First-principles data

According to r²SCAN, a Ga atom (bonded to 4 O; 3.49 Å from the defect) at an O vacancy (charge 0; the missing O was bonded to 1 Ga and 3 Zn; nearest metals Zn at 1.5 Å, Ga at 1.6 Å, Zn at 2.0 Å, Zn at 2.7 Å and Zn at 3.5 Å) in amorphous 1:3:6 indium-gallium-zinc oxide (remark: such values missed their lab check; a learned potential made the glass) has a quadrupole interaction constant C_Q of the ⁷¹Ga nucleus of 13.7 MHz and a η (EFG) of 0.60.

According to transition-state theory on HSE06-D3(BJ) on r2SCAN+rVV10 geometries, a single Ne atom on a freestanding 1H-WSe2 monolayer with one Se vacancy in the top surface (remark: not checked against measurements; bonds of the sheet break open; new bonds form within the sheet; rough, by a factor of ten or more; no tunnelling) has a base-10 logarithm of the membrane-crossing rate per opening in s⁻¹ from the gas phase at 1 bar and 25 °C of -112.7 and a base-10 logarithm of the membrane-crossing rate per opening in s⁻¹ from the gas phase at 1 bar and 400 °C of -46.4.

According to ωB97X-D3(BJ), gaseous RuH(SiHCl2)(cod)(CO)2 (cod: 1,5-cyclooctadiene) has a net dipole moment of 7.23 D.

According to GGA-PBEsol, randomly placed W atoms on Al sites in cubic Al (aluminum) (#225) (5.8 defects per 100 lattice sites) has a smallest nearest-neighbour separation between tungsten atoms of 2.72 Å, a smallest separation between any tungsten atom and its nearest aluminum neighbour of 2.69 Å and a smallest nearest-neighbour separation between aluminum atoms of 2.64 Å.

According to PBEsol (partly with r2SCAN force constants) + T-matrix and Boltzmann transport, indium on the carbon site (InC) in 3C-silicon carbide (300 K, defect conc. 1E20/cm3, q = +1, 2 unpaired e⁻, relaxation-time approx., excl. free-carrier scattering) (remark: the same calculation in r2SCAN missed its lab check on dopants that give free carriers; the defect's scattering is probably a little low; leaves out scattering by the defect's spin or reorientation; may not be converged in the phonon mesh; rough, as its electronic state depends on the k-points) has a cut-off frequency below which phonon modes account for 50% of the lattice heat conduction of 3.6 THz and a mean free path below which phonons carry 50% of the heat of 240 nm.

At the HSE06 ΔSCF on r2SCAN+rVV10 geometries level, a W atom (in Cl3W; bonded to 3 Cl, and to 3 O of the surface) of the adsorbed product of the step O-H* + O-WCl4* → (O)2WCl3* + HCl (earlier: WCl5 binds at O-H and loses Cl as HCl) on (0001)-oriented α-Al2O3 with its surface hydroxylated to 15.3 bridging OH per nm² (coverage 0.73 × 10¹⁴ cm⁻²) (remark: not checked against measurements; the product may have lower forms; less sure, as electrons probably drifted into a level that the hole pulls down; about the mean of a spin-split line; less sure for a transition metal in a compound) shows a ΔEB(W 4f7/2) relative to W bound to 6 F in WF6(g) of -7.57 eV.

According to PBEsol on HSE06 geometries, Hf on Ge's site next to Si on Ge's site in α-quartz GeO2 (P3121) (charge +1, spin 1/2, about C1 symmetry, nucleus: O with 1 Si at 1.60 Å and 1 Ge at 1.76 Å, 2.53 Å from the atom with the most spin) (remark: HSE06, which gave the structure, may spread the hole too far) has an isotropic hyperfine interaction with the oxygen-17 nucleus of -3.41 MHz, a uniaxial hyperfine constant b of the oxygen-17 nucleus (A∥ = a + 2b) of -19.8 MHz, a ¹⁷O CQ of -6.00 MHz and a net unpaired spin inside the atomic Voronoi polyhedron of 0.126 electrons.

According to r2SCAN+rVV10, a substrate-free Hf0.5Zr0.5O2 film 8 cation layers thick, cut parallel to the (100) plane of the tetragonal P42/nmc crystal (orientation given in the axes of a 3.6 × 3.6 × 5.2 Å cell, Hf planes alternating with Zr planes, 1 H2O per surface, in-plane cell area 37 Å²) (remark: not checked against measurements; it may have no barrier to the lower form; sensitive to the arrangement of H; only metastable) has an unsigned vacuum potential jump ΔV_vac between opposite faces of 0.00 eV.

At the r²SCAN level, Sn on Hf's site next to interstitial H in monoclinic HfO2 (P21/c) (net spin 0 μB at charge +1 and 1 μB at charge 0) (remark: one charge is never the lowest (negative U); such energies were too low in their lab check) shows a vertical photoionization energy for electron emission from charge state 0 of 2.13 eV.

According to r2SCAN+rVV10, the band of the Mo-Cl stretch of Cl bonded to Mo (mixed with the In-O stretch of OH bonded to Ga and In; one mode per cell) at the reacting site before the step O-H* + O-MoO2Cl* → (O)2MoO2* + HCl (earlier: MoO2Cl2 binds at O-H and loses Cl as HCl) on InGaZnO4 (amorphous, surface OH: 6.9 nm⁻²) (1.2 nm² per periodic cell) (remark: such values missed their lab check in r2SCAN+rVV10; one small patch, and a learned potential made the glass; less sure, as it couples to atoms that were held) has a harmonic vibrational frequency of 398 cm^-1 and a harmonic band position after H → D exchange of 391 cm^-1.

According to HSE, an As dangling bond (backed by two Ga) with O in place of the As near the interface of Al2O3 on As-terminated GaAs(001) (d = 0.7 Å into GaAs, interface 1: upper As-term. GaAs(001)/Al2O3) (remark: one site in one model) has a net spin magnetic moment in charge state 0 of 0.00 μB, a closest-neighbor bond length of the O atom, to Ga, charge state 0 of 1.823 Å and an IAO partial charge on O (charge state 0) of -0.81 e.

According to optB88-vdW on rev-vdW-DF2 geometries, an ordered monolayer of the phosphonic acid C11H25O4P (R-PO(OH)2 → RPO3H* + ½ H2, R = 11-hydroxyundecyl) on bare Ni(111) (3.21 molecules per nm², 1 per cell) (remark: not checked against measurements; uncertain by about 0.2 μB) has a change in slab spin moment due to the molecular overlayer (ferromagnetic state) of 0.1 μB per molecule.

At the r2SCAN+rVV10//rev-vdW-DF2 level, Si2H6 adsorbed on silicon-terminated Mo3Si(110) after deposition of 8.9 at./nm² of silicon (slab cell with a surface area of 1.35 nm²) (remark: the same calculation in rev-vdW-DF2 missed its lab check on clean surfaces; an adsorbate has partly split; it binds differently on the clean surface) shows a change in adsorption energy relative to the clean surface (positive = weaker binding) of 1.44 eV.

At the LAK with a full core hole on r2SCAN geometries level, an O atom (neighbours Zn at 1.88 Å (which has 3 O), Zn at 1.99 Å (4 O), In at 2.22 Å (5 O), In at 2.39 Å (6 O); 2.98 Å from the defect) at an O vacancy (charge +2; the missing O was bonded to 1 Ga and 2 Zn; nearest metals Zn at 2.1 Å, Zn at 2.3 Å, Ga at 2.9 Å, Zn at 3.1 Å and Zn at 3.2 Å) in amorphous 1:1:4 indium-gallium-zinc oxide (remark: such values missed their lab check; a learned potential made the glass) shows a change in oxygen K-edge X-ray absorption onset energy from that of the same atom without the defect of 0.00 eV and an O K-edge NEXAFS centroid shift referenced to the same atom without the defect of 0.06 eV.

At the r2SCAN+rVV10 level, a top In atom (originally bonded to 6 F) carrying 2 CF3COO (the surface has 2 F fewer) on (01-12)-oriented InF3 surface (1.17 nm² slab cell) (remark: a state may be metastable) shows a QTAIM charge of the In atom of 2.21 e, a Q_Bader(ligands, total) of -1.37 e, an outward shift of the In atom of 0.05 Å, a smallest bond length linking the indium atom to the surface of 2.06 Å and a number of bonds anchoring the indium atom to the surface that remain of 4.

At the r2SCAN+rVV10 level, a bilayer of GaSe-type GaInTe2 (Te-Ga-In-Te from the bottom) on GaSe-type GaInTe2 (Te-In-Ga-Te from the bottom) midway between AbbA BccB and AbbA CaaC stacking (atomic planes listed from the bottom, A/B/C for anions and a/b/c for cations) (remark: not checked against measurements) shows a relative energy with respect to AbbA BccB stacking of 21.11 meV per unit cell and an interlayer gap Δz between the interfacial atomic planes of 3.635 Å.